First-principles data

crystal; space group; system; theory; remark; result
non-crystalline Ga-Zn oxide of metal composition Ga:Zn = 5:1; -; "Ga atom (neighbours O at 1.85, 1.86 and 1.88 Å; H at 1.55 Å; nearest metal Ga at 2.75 Å; 1.55 Å from the defect) at interstitial H (charge -1; as H on metal; nearest metals Ga at 1.5 Å, Ga at 2.5 Å, Ga at 2.8 Å, Ga at 2.9 Å and Ga at 2.9 Å)"; r²SCAN ΔSCF; "not checked against measurements; a learned potential made the glass; usually not the lowest form at this charge; includes a lasting rearrangement of the glass; without the cell's charged background, about 0.2 eV higher per unit of positive charge"; core-level Ga 2p binding-energy shift (relative to its element's mean in the defect-free film) -0.31 eV
amorphous InGaZnO4 capped with amorphous SiO2 (model no. 2); -; "Ga atom (bonded to 5 O at 1.79 to 2.16 Å; 2.7 Å from the defect's centre; 4.7 Å into the amorphous InGaZnO4 from the interface) at an O vacancy with added N (charge +5; 2.8 Å into the amorphous InGaZnO4 from the interface) in a stack"; r²SCAN ΔSCF on HSE06 geometries; "atoms' shifts narrowly missed their lab check; one small model of the interface; includes a wider rearrangement of the stack; an unsure alignment; atoms move off their sites; the defect has rebonded away from its first site"; core-level Ga 2p binding-energy shift (relative to the mean line inside the amorphous InGaZnO4 without the defect) 0.97 eV
non-crystalline In–Ga–Zn oxide with [In]:[Ga]:[Zn] = 1:4:1; -; "Ga atom (with a share of the trapped electrons; neighbours O at 1.86, 1.92 and 1.99 Å; nearest metal Ga at 2.47 Å; 1.73 Å from the defect) at an O vacancy (charge 0; the missing O was bonded to 3 Ga; nearest metals Ga at 1.5 Å, Ga at 1.7 Å, Ga at 2.5 Å, Ga at 3.3 Å and Ga at 3.5 Å)"; r²SCAN ΔSCF; "not checked against measurements; a learned potential made the glass"; core-level Ga 2p binding-energy shift (relative to its element's mean in the defect-free film) -0.41 eV
non-crystalline In-Ga oxide of metal composition In:Ga = 1:1; -; random atom, defect-free; r²SCAN ΔSCF; "not checked against measurements; a learned potential made the glass"; "core-level Ga 2p binding-energy shift (relative to its element's mean in the defect-free film, mean over 16 sites) -0.04 eV; core-level Ga 2p binding-energy shift (relative to its element's mean in the defect-free film, lowest of 16 sites) -0.40 eV; core-level Ga 2p binding-energy shift (relative to its element's mean in the defect-free film, highest of 16 sites) 0.30 eV; scatter (1σ) of the core-level Ga 2p binding-energy shift (over 16 sites) 0.22 eV; core-level Ga 2p binding-energy shift (relative to its element's mean in the defect-free film, mean over the 9 sites where it's bonded to 4 O) 0.05 eV; core-level Ga 2p binding-energy shift (relative to its element's mean in the defect-free film, mean over the 6 sites where it's bonded to 5 O) -0.14 eV"
Al2O3 on (0001) GaN; -; "Ga atom (bonded to 4 N at 1.85 to 1.98 Å; 3.1 Å from the defect's centre; 4.2 Å into the GaN from the interface at the N face (000-1) of GaN) at a Ga vacancy (charge -2; spin moment 1 μB; 4.2 Å into the GaN from the interface at the N face (000-1) of GaN) in a stack"; HSE06 ΔSCF; "atoms' shifts narrowly missed their lab check; one small model of the interface; the glass has partly ordered; the mean of any spin-split line"; core-level Ga 2p binding-energy shift (relative to the same atom without the defect) -1.12 eV
zinc-blende GaAs; -; Te_As–V_As pair, charge +2, atom: Ga with 2 As at 2.51 Å, 1 Ga at 2.83 Å and 1 Te at 2.94 Å, 1.9 Å from the defect; r²SCAN ΔSCF; "such values missed their lab check, which had only other elements; one k-point can split like atoms by about 0.3 eV"; "core-level Ga 2p binding-energy shift (relative to the perfect crystal) 0.43 eV; initial-state part of the Ga 2p shift (relative to the perfect crystal) 0.49 eV; final-state (screening) part of the Ga 2p shift (relative to the perfect crystal) -0.06 eV"
non-crystalline Ga-Zn oxide of metal composition Ga:Zn = 1:5; -; metal atom (of those within 4 Å) whose 1s level changes most at an O vacancy (charge +2); HSE06 ΔSCF on r²SCAN geometries; "not checked against measurements; a learned potential made the glass; without the cell's charged background, about 0.2 eV higher per unit of positive charge; some sites include a lasting rearrangement of the glass"; "core-level Ga 2p binding-energy shift (relative to its element's mean in the defect-free film, mean over 4 sites where that is Ga) 1.04 eV; core-level Ga 2p binding-energy shift (relative to its element's mean in the defect-free film, lowest of 4 sites where that is Ga) 0.61 eV; core-level Ga 2p binding-energy shift (relative to its element's mean in the defect-free film, highest of 4 sites where that is Ga) 1.39 eV; core-level Zn 2p binding-energy shift (relative to its element's mean in the defect-free film, mean over 25 sites where that is Zn) 0.96 eV; core-level Zn 2p binding-energy shift (relative to its element's mean in the defect-free film, lowest of 25 sites where that is Zn) -0.19 eV; core-level Zn 2p binding-energy shift (relative to its element's mean in the defect-free film, highest of 25 sites where that is Zn) 2.12 eV"
amorphous Ga2O3; -; "Ga atom (neighbours O at 1.91, 1.91, 1.96 and 2.01 Å; H at 1.57 Å; nearest metal Ga at 2.77 Å; 1.57 Å from the defect) at an O vacancy with one H 2.1 Å away (charge -1; as H on metal; the missing O was bonded to 3 Ga; the metals nearest to the vacant site are Ga at 1.4 Å, Ga at 1.6 Å, Ga at 2.2 Å, Ga at 3.2 Å and Ga at 3.6 Å)"; r²SCAN ΔSCF; "not checked against measurements; a learned potential made the glass; metals trap two of the electrons; without the cell's charged background, about 0.2 eV higher per unit of positive charge"; core-level Ga 2p binding-energy shift (relative to its element's mean in the defect-free film) -0.39 eV
wurtzite GaN; P63mc; Be_Ga–V_N pair, charge 0, atom: Ga with 3 N at 1.96 Å, 1.9 Å from the defect; r²SCAN ΔSCF; such values missed their lab check, which had only other elements; "core-level Ga 2p binding-energy shift (relative to the perfect crystal) 0.12 eV; initial-state part of the Ga 2p shift (relative to the perfect crystal) 0.47 eV; final-state (screening) part of the Ga 2p shift (relative to the perfect crystal) -0.35 eV"
non-crystalline In–Ga–Zn oxide with [In]:[Ga]:[Zn] = 4:2:3; -; "Ga atom (with a share of the trapped electrons; neighbours O at 1.84, 1.91 and 2.11 Å; nearest metal Zn at 2.46 Å; 1.49 Å from the defect) at an O vacancy with one H 2.2 Å away (charge -1; as H on metal; the missing O was bonded to 1 In, 1 Ga and 2 Zn; the metals nearest to the vacant site are Zn at 1.4 Å, Ga at 1.5 Å, Zn at 2.0 Å, In at 2.4 Å and Zn at 3.4 Å)"; LAK ΔSCF on r²SCAN geometries; "not checked against measurements; a learned potential made the glass; it may ionize in a larger cell; metals trap two of the electrons, and in HSE06 such forms are almost never as stable as charge +1; without the cell's charged background, about 0.2 eV higher per unit of positive charge"; core-level Ga 2p binding-energy shift (relative to its element's mean in the defect-free film) -0.58 eV
non-crystalline Ga-Zn oxide of metal composition Ga:Zn = 1:1; -; "Ga atom (with a share of the trapped electrons; neighbours O at 1.86, 1.87 and 1.89 Å; H at 1.53 Å; nearest metal Zn at 2.90 Å; 1.53 Å from the defect) at an O vacancy with one H 3.9 Å away (charge -1; as H on metal; the missing O was bonded to 3 Ga; the metals nearest to the vacant site are Ga at 1.3 Å, Ga at 1.5 Å, Zn at 1.8 Å, Zn at 3.2 Å and Zn at 3.3 Å)"; r²SCAN ΔSCF; "not checked against measurements; a learned potential made the glass; metals trap two of the electrons; without the cell's charged background, about 0.2 eV higher per unit of positive charge"; core-level Ga 2p binding-energy shift (relative to its element's mean in the defect-free film) -0.33 eV
non-crystalline In–Ga–Zn oxide with [In]:[Ga]:[Zn] = 10:1:1; -; "Ga atom (neighbours O at 1.83, 1.85 and 1.87 Å; H at 1.64 Å; nearest metal Ga at 2.98 Å; 1.64 Å from the defect) at an O vacancy holding two H (charge +2; as one H on metal and a hydroxyl; the missing O was bonded to 2 Ga and 1 Zn; nearest metals Ga at 1.8 Å, Zn at 1.9 Å, Ga at 2.8 Å, Ga at 3.2 Å and In at 3.5 Å)"; HSE06 ΔSCF on r²SCAN geometries; "not checked against measurements; a learned potential made the glass; without the cell's charged background, about 0.2 eV higher per unit of positive charge"; core-level Ga 2p binding-energy shift (relative to its element's mean in the defect-free film) 0.05 eV
amorphous In-Ga oxide (In:Ga = 1:5); -; "Ga atom (with a share of the trapped electrons; neighbours O at 1.90, 1.90 and 1.91 Å; nearest metal In at 2.65 Å; 1.7 Å from the defect) at an O vacancy holding one H (charge -1; as H on metal; the missing O was bonded to 1 In and 2 Ga; nearest metals Ga at 1.7 Å, In at 1.8 Å, Ga at 2.2 Å, Ga at 3.2 Å and Ga at 3.3 Å)"; r²SCAN ΔSCF; "not checked against measurements; a learned potential made the glass; metals trap two of the electrons, and in HSE06 such forms are almost never as stable as charge +1; without the cell's charged background, about 0.2 eV higher per unit of positive charge"; core-level Ga 2p binding-energy shift (relative to its element's mean in the defect-free film) -0.67 eV
amorphous Al2O3 film on amorphous InGaZn4O7; -; "Ga atom (bonded to 4 O at 1.82 to 1.90 Å; 3.2 Å from the defect's centre; 3.5 Å into the amorphous InGaZn4O7 from the interface) at an O vacancy with added N (charge +2; spin moment 1 μB; 0.6 Å into the amorphous InGaZn4O7 from the interface) in a stack"; HSE06 ΔSCF; "atoms' shifts narrowly missed their lab check; one small model of the interface; the mean of any spin-split line; includes a wider rearrangement of the stack"; core-level Ga 2p binding-energy shift (relative to the same atom without the defect) 0.17 eV
α-Al2O3; R-3c; Ga_Al–N_O pair, charge +3, atom: Ga with 5 O at 1.82 to 2.12 Å, part of the defect; PBEsol ΔSCF on r²SCAN geometries; such values missed their lab check, which had only other elements; core-level Ga 2p binding-energy shift (relative to Ga on Al's site at charge 0) 1.42 eV
overlayer of Al2O3 on (001)-oriented In0.5Ga0.5As terminated by cations; -; "Ga atom (bonded to 1 O at 1.89 Å, 1 Cl at 2.26 Å and 2 As at 2.45 to 2.53 Å; bonded to the added Cl; 0.6 Å into the In0.5Ga0.5As from the interface) at a Ga dangling bond (backed by two As and one O) with added Cl (charge 0; 0.1 Å into the In0.5Ga0.5As from the interface) in a stack"; r²SCAN ΔSCF on HSE06 geometries; "atoms' shifts narrowly missed their lab check; one small model of the interface; the alloy is an ordered stand-in"; core-level Ga 2p binding-energy shift (relative to the same atom without the defect) 0.50 eV
Al0.25Ga0.75As/GaAs(001) with the Al0.25Ga0.75As coherently strained to the substrate; -; "added Ga atom (bonded to 3 Ga at 2.37 to 2.38 Å and 1 Al at 2.39 Å; 5.0 Å into the Al0.25Ga0.75As from the interface) at Ga on As's site (charge -2; 5.0 Å into the Al0.25Ga0.75As from the interface) in a stack"; PBEsol ΔSCF on HSE06 geometries; "atoms' shifts narrowly missed their lab check; one small model of the interface; the alloy is an ordered stand-in; includes this model's interface dipole"; "core-level Ga 2p binding-energy shift (relative to the mean line inside the GaAs without the defect) -2.15 eV; initial-state part of the Ga 2p shift (relative to the mean line inside the GaAs without the defect) -1.64 eV; final-state (screening) part of the Ga 2p shift (relative to the mean line inside the GaAs without the defect) -0.51 eV"
non-crystalline In-Ga oxide of metal composition In:Ga = 1:2; -; "Ga atom (neighbours O at 1.83, 1.84 and 1.86 Å; H at 1.63 Å; nearest metal Ga at 2.84 Å; 1.63 Å from the defect) at an O vacancy holding one H (charge +1; as H on metal; the missing O was bonded to 2 In and 2 Ga; nearest metals Ga at 1.9 Å, In at 2.1 Å, In at 2.3 Å, Ga at 2.5 Å and Ga at 3.7 Å)"; LAK ΔSCF on r²SCAN geometries; "not checked against measurements; a learned potential made the glass; the structure isn't a minimum in HSE06; without the cell's charged background, about 0.2 eV higher per unit of positive charge"; core-level Ga 2p binding-energy shift (relative to its element's mean in the defect-free film) 0.28 eV
non-crystalline In–Ga–Zn oxide with [In]:[Ga]:[Zn] = 1:3:6; -; "Ga atom (neighbours O at 1.83, 1.85, 1.88 and 2.00 Å; nearest metal Zn at 3.10 Å; 2.0 Å from the defect) at an O vacancy (charge +2; the missing O was bonded to 1 Ga and 3 Zn; nearest metals Ga at 2.0 Å, Zn at 2.1 Å, Zn at 2.7 Å, Zn at 2.8 Å and Ga at 3.4 Å)"; HSE06 ΔSCF on r²SCAN geometries; "not checked against measurements; a learned potential made the glass; without the cell's charged background, about 0.2 eV higher per unit of positive charge"; core-level Ga 2p binding-energy shift (relative to its element's mean in the defect-free film) 0.70 eV
cubic In2O3; -; Ga_In–N_O pair, charge +1, on the In site with 6 O at 2.13 to 2.23 Å, atom: Ga with 1 N at 1.92 Å and 5 O at 1.96 to 2.36 Å, part of the defect; r²SCAN ΔSCF; such values missed their lab check, which had only other elements; "core-level Ga 2p binding-energy shift (relative to Ga on In's site at charge 0) 0.31 eV; initial-state part of the Ga 2p shift (relative to Ga on In's site at charge 0) 0.43 eV; final-state (screening) part of the Ga 2p shift (relative to Ga on In's site at charge 0) -0.12 eV"
amorphous Ga-Zn oxide (Ga:Zn = 2:1); -; "Ga atom (with a share of the trapped electrons; neighbours O at 1.84, 1.91 and 2.28 Å; nearest metal Zn at 2.36 Å; 3.2 Å from the defect) at interstitial H (charge -1; as a hydroxyl; nearest metals Ga at 2.4 Å, Zn at 2.5 Å, Zn at 2.6 Å, Zn at 2.6 Å and Ga at 2.7 Å)"; LAK ΔSCF on r²SCAN geometries; "not checked against measurements; a learned potential made the glass; metals trap two of the electrons; includes a lasting rearrangement of the glass; without the cell's charged background, about 0.2 eV higher per unit of positive charge"; core-level Ga 2p binding-energy shift (relative to its element's mean in the defect-free film) -0.36 eV
non-crystalline In–Ga–Zn oxide with [In]:[Ga]:[Zn] = 3:2:1; -; "Ga atom (with a share of the trapped electrons; neighbours O at 1.86, 1.87 and 1.89 Å; nearest metal In at 2.53 Å; 1.68 Å from the defect) at an O vacancy holding one H (charge -1; as H on metal; the missing O was bonded to 2 In and 1 Ga; nearest metals Ga at 1.7 Å, In at 1.8 Å, In at 2.2 Å, Ga at 3.1 Å and Ga at 3.4 Å)"; r²SCAN ΔSCF; "not checked against measurements; a learned potential made the glass; it may ionize in a larger cell; metals trap two of the electrons, and in HSE06 such forms are almost never as stable as charge +1; without the cell's charged background, about 0.2 eV higher per unit of positive charge"; core-level Ga 2p binding-energy shift (relative to its element's mean in the defect-free film) -0.73 eV
non-crystalline In-Ga oxide of metal composition In:Ga = 2:1; -; "Ga atom (neighbours O at 1.82, 1.82, 1.85 and 1.95 Å; nearest metal In at 3.04 Å; 3.04 Å from the defect) at interstitial H (charge +1; as a hydroxyl; nearest metals In at 2.5 Å, In at 2.5 Å, In at 2.6 Å, In at 2.9 Å and Ga at 3.0 Å)"; HSE06 ΔSCF on r²SCAN geometries; "not checked against measurements; a learned potential made the glass; without the cell's charged background, about 0.2 eV higher per unit of positive charge"; core-level Ga 2p binding-energy shift (relative to its element's mean in the defect-free film) -0.32 eV